Computed values

Task: estimate the the learned potential PET-MAD, at its own relaxed structure and not DFT's result for Ca3La2Ti2N6 (space group I4/mmm).
Answer: volume after relaxation with a machine-learning potential only 18.44 A^3/atom, formation energy after relaxation with a machine-learned potential only -1.279 eV/atom and E$_{hull}$ (ML potential only, no DFT relaxation) 248 meV per atom

Task: estimate the a learned potential, which relaxed it where DFT didn't result for lithium osmium oxide (Li$_{3}$OsO$_{4}$) (space group P2$_{1}$/c).
Answer: volume after relaxation with a machine-learning potential only 8.57 A^3/atom, formation energy after relaxation with a machine-learned potential only -1.723 eV/atom and E$_{hull}$ (ML potential only, no DFT relaxation) 60 meV per atom

Task: estimate the a learned potential, which relaxed it where DFT didn't result for RuNiMg$_5$O$_8$ (space group P4/mmm).
Answer: volume after relaxation with a machine-learning potential only 9.51 A^3/atom, formation energy after relaxation with a machine-learned potential only -2.312 eV/atom and E$_{hull}$ (ML potential only, no DFT relaxation) 158 meV per atom

Task: estimate the the learned potential PET-OMATPES, at its own relaxed structure and not DFT's result for lithium tantalum nickel antimonide (LiTaNi$_{2}$Sb$_{2}$) (space group R3m).
Answer: volume after relaxation with a machine-learning potential only 17.33 A^3/atom, formation energy after relaxation with a machine-learned potential only -0.449 eV/atom and E$_{hull}$ (ML potential only, no DFT relaxation) -59 meV per atom

Task: estimate the the learned potential PET-MAD, at its own relaxed structure and not DFT's result for lithium silver germanide (Li$_{3}$AgGe) (space group P2$_{1}$/m).
Answer: volume after relaxation with a machine-learning potential only 15.59 A^3/atom, formation energy after relaxation with a machine-learned potential only -0.260 eV/atom and E$_{hull}$ (ML potential only, no DFT relaxation) 63 meV per atom

Task: estimate the the learned potential PET-MAD, at its own relaxed structure and not DFT's result for ZrTeI$_{2}$ (space group C2/m).
Answer: volume after relaxation with a machine-learning potential only 38.19 A^3/atom, formation energy after relaxation with a machine-learned potential only -1.069 eV/atom and E$_{hull}$ (ML potential only, no DFT relaxation) 19 meV per atom

Q: What does a learned potential, which relaxed it where DFT didn't give for sodium manganese fluoride (Na$_{2}$MnF$_{5}$) (space group P$\bar{1}$)?
A: The volume after relaxation with a machine-learning potential only is 13.38 A^3/atom, the formation energy after relaxation with a machine-learned potential only is -2.898 eV/atom and the E$_{hull}$ (ML potential only, no DFT relaxation) is 34 meV per atom.

Q: What does a learned potential, which relaxed it where DFT didn't give for Li$_{3}$Lu$_{3}$Te$_{2}$O$_{12}$ (space group P1)?
A: The volume after relaxation with a machine-learning potential only is 11.00 A^3/atom, the formation energy after relaxation with a machine-learned potential only is -2.602 eV/atom and the E$_{hull}$ (ML potential only, no DFT relaxation) is 52 meV per atom.

Q: What does the learned potential PET-MAD, at its own relaxed structure and not DFT's give for LiRhSn (space group P4/nmm)?
A: The volume after relaxation with a machine-learning potential only is 19.91 A^3/atom, the formation energy after relaxation with a machine-learned potential only is -0.173 eV/atom and the E$_{hull}$ (ML potential only, no DFT relaxation) is 364 meV per atom.

Q: What does the learned potential PET-MAD, at its own relaxed structure and not DFT's give for lithium copper arsenide (LiCu$_{2}$As$_{2}$) (space group I4/mmm)?
A: The volume after relaxation with a machine-learning potential only is 16.43 A^3/atom, the formation energy after relaxation with a machine-learned potential only is -0.246 eV/atom and the E$_{hull}$ (ML potential only, no DFT relaxation) is 19 meV per atom.

Task: estimate the a learned potential, which relaxed it where DFT didn't result for monoclinic BeAlBO₄ (space group P2₁, monoclinic).
Answer: volume after relaxation with a machine-learning potential only 9.34 A^3/atom, formation energy after relaxation with a machine-learned potential only -2.916 eV/atom and E$_{hull}$ (ML potential only, no DFT relaxation) 213 meV per atom

Task: estimate the a learned potential, which relaxed it where DFT didn't result for sodium calcium iron phosphide (NaCaFe$_{4}$P$_{4}$) (space group P$\bar{3}$m1).
Answer: volume after relaxation with a machine-learning potential only 16.22 A^3/atom, formation energy after relaxation with a machine-learned potential only -0.489 eV/atom and E$_{hull}$ (ML potential only, no DFT relaxation) 157 meV per atom

Task: estimate the the learned potential PET-MAD, at its own relaxed structure and not DFT's result for YBO$_{3}$ (yttrium borate) (space group Cm).
Answer: volume after relaxation with a machine-learning potential only 10.77 A^3/atom, formation energy after relaxation with a machine-learned potential only -3.305 eV/atom and E$_{hull}$ (ML potential only, no DFT relaxation) 81 meV per atom

Task: estimate the a learned potential, which relaxed it where DFT didn't result for ScSeI (space group P3m1).
Answer: volume after relaxation with a machine-learning potential only 28.94 A^3/atom, formation energy after relaxation with a machine-learned potential only -1.687 eV/atom and E$_{hull}$ (ML potential only, no DFT relaxation) 40 meV per atom

Task: estimate the a learned potential, which relaxed it where DFT didn't result for LaBiNi2O6 (space group R3).
Answer: volume after relaxation with a machine-learning potential only 12.10 A^3/atom, formation energy after relaxation with a machine-learned potential only -1.770 eV/atom and E$_{hull}$ (ML potential only, no DFT relaxation) 40 meV per atom

Q: What does a learned potential, which relaxed it where DFT didn't give for RbCu$_{3}$GeAs$_{2}$ (space group Pnma)?
A: The volume after relaxation with a machine-learning potential only is 20.30 A^3/atom, the formation energy after relaxation with a machine-learned potential only is -0.089 eV/atom and the E$_{hull}$ (ML potential only, no DFT relaxation) is 124 meV per atom.

Task: estimate the the learned potential PET-MAD, at its own relaxed structure and not DFT's result for Rb2Si2O5 (space group Cccm).
Answer: volume after relaxation with a machine-learning potential only 17.84 A^3/atom, formation energy after relaxation with a machine-learned potential only -2.666 eV/atom and E$_{hull}$ (ML potential only, no DFT relaxation) 60 meV per atom

Q: What does the learned potential PET-OMATPES, at its own relaxed structure and not DFT's give for titanium niobium nickel silicide (Ti$_{6}$Nb$_{2}$Ni$_{9}$Si$_{2}$) (space group P$\bar{6}$m2)?
A: The volume after relaxation with a machine-learning potential only is 13.00 A^3/atom, the formation energy after relaxation with a machine-learned potential only is -0.472 eV/atom and the E$_{hull}$ (ML potential only, no DFT relaxation) is 65 meV per atom.

Task: estimate the the learned potential PET-MAD, at its own relaxed structure and not DFT's result for cesium potassium osmium oxide (Cs$_{4}$K$_{2}$Os$_{2}$O$_{11}$) (space group Amm2).
Answer: volume after relaxation with a machine-learning potential only 19.43 A^3/atom, formation energy after relaxation with a machine-learned potential only -1.555 eV/atom and E$_{hull}$ (ML potential only, no DFT relaxation) -61 meV per atom

Task: estimate the the learned potential PET-OMATPES, at its own relaxed structure and not DFT's result for CoHf3Se8 (space group P-3m1).
Answer: volume after relaxation with a machine-learning potential only 24.50 A^3/atom, formation energy after relaxation with a machine-learned potential only -1.163 eV/atom and E$_{hull}$ (ML potential only, no DFT relaxation) 93 meV per atom

Task: estimate the the learned potential PET-MAD, at its own relaxed structure and not DFT's result for Ba5Cd3 (space group I4/mcm).
Answer: volume after relaxation with a machine-learning potential only 44.05 A^3/atom, formation energy after relaxation with a machine-learned potential only -0.282 eV/atom and E$_{hull}$ (ML potential only, no DFT relaxation) 0.0 meV per atom

Q: What does a learned potential, which relaxed it where DFT didn't give for EuB$_{2}$OF$_{6}$ (space group P1)?
A: The volume after relaxation with a machine-learning potential only is 11.04 A^3/atom, the formation energy after relaxation with a machine-learned potential only is -3.393 eV/atom and the E$_{hull}$ (ML potential only, no DFT relaxation) is 26 meV per atom.

Q: What does the learned potential PET-MAD, at its own relaxed structure and not DFT's give for radium silver antimonide (RaAgSb$_{2}$) (space group I4/mmm)?
A: The volume after relaxation with a machine-learning potential only is 33.27 A^3/atom and the formation energy after relaxation with a machine-learned potential only is -0.517 eV/atom.

Task: estimate the a learned potential, which relaxed it where DFT didn't result for lead mercury gold sulfide (Pb$_{2}$HgAu$_{2}$S$_{4}$) (space group C2/c).
Answer: volume after relaxation with a machine-learning potential only 24.03 A^3/atom, formation energy after relaxation with a machine-learned potential only -0.186 eV/atom and E$_{hull}$ (ML potential only, no DFT relaxation) 95 meV per atom

Q: What does a learned potential, which relaxed it where DFT didn't give for CsInAl2O4 (space group C2)?
A: The volume after relaxation with a machine-learning potential only is 16.17 A^3/atom, the formation energy after relaxation with a machine-learned potential only is -2.657 eV/atom and the E$_{hull}$ (ML potential only, no DFT relaxation) is 91 meV per atom.

Task: estimate the the learned potential PET-MAD, at its own relaxed structure and not DFT's result for sodium copper zirconium sulfide (NaCuZr$_{2}$S$_{4}$) (space group P2/m).
Answer: volume after relaxation with a machine-learning potential only 18.22 A^3/atom, formation energy after relaxation with a machine-learned potential only -1.406 eV/atom and E$_{hull}$ (ML potential only, no DFT relaxation) 181 meV per atom

Q: What does a learned potential, which relaxed it where DFT didn't give for thallium barium iron oxide (TlBaFe$_{3}$O$_{6}$) (space group R3)?
A: The volume after relaxation with a machine-learning potential only is 16.08 A^3/atom, the formation energy after relaxation with a machine-learned potential only is -1.698 eV/atom and the E$_{hull}$ (ML potential only, no DFT relaxation) is 182 meV per atom.

Q: What does a learned potential, which relaxed it where DFT didn't give for bismuth magnesium aluminum oxide (BiMg$_{2}$AlO$_{6}$) (space group R3)?
A: The volume after relaxation with a machine-learning potential only is 10.52 A^3/atom, the formation energy after relaxation with a machine-learned potential only is -2.420 eV/atom and the E$_{hull}$ (ML potential only, no DFT relaxation) is 27 meV per atom.

Task: estimate the the learned potential PET-MAD, at its own relaxed structure and not DFT's result for lead indium fluoride (Pb$_{2}$InF$_{7}$) (space group R$\bar{3}$).
Answer: volume after relaxation with a machine-learning potential only 18.40 A^3/atom, formation energy after relaxation with a machine-learned potential only -2.547 eV/atom and E$_{hull}$ (ML potential only, no DFT relaxation) 156 meV per atom

Q: What does a learned potential, which relaxed it where DFT didn't give for HfMn$_{6}$Zn$_{2}$Ga$_{2}$Sn$_{2}$ (space group P6/mmm)?
A: The volume after relaxation with a machine-learning potential only is 15.79 A^3/atom, the formation energy after relaxation with a machine-learned potential only is -0.137 eV/atom and the E$_{hull}$ (ML potential only, no DFT relaxation) is 49 meV per atom.

Task: estimate the the learned potential PET-OMATPES, at its own relaxed structure and not DFT's result for rubidium calcium oxide (RbCaO$_{7}$) (space group Pm).
Answer: volume after relaxation with a machine-learning potential only 14.49 A^3/atom, formation energy after relaxation with a machine-learned potential only -0.944 eV/atom and E$_{hull}$ (ML potential only, no DFT relaxation) 99 meV per atom

Q: What does a learned potential, which relaxed it where DFT didn't give for LaCN$_{5}$ (space group I$\bar{4}$m2)?
A: The volume after relaxation with a machine-learning potential only is 14.32 A^3/atom, the formation energy after relaxation with a machine-learned potential only is -0.328 eV/atom and the E$_{hull}$ (ML potential only, no DFT relaxation) is 231 meV per atom.